Computed values

Compound, Symmetry, Functional, Energy of mixing from CuAlSeTe and CuGaSeTe in the I212121 structure [meV/atom]
Cu2AlGaSe2Te2, C2, PBEsol+D3(BJ), 0.553